TaS3 in P-1 by r²SCAN+rVV10 → theoretical energy gap 0.3 eV [experiment: TaS3 (orthorhombic, C2221): band gap = 0.11 eV (charge-density-wave (Peierls) gap 2Δ, below the Peierls transition, magnetic susceptibility vs temperature)]
orthorhombic niobium oxytribromide in No. 44 by hybrid DFT (HSE06) → theoretical energy gap 2.8 eV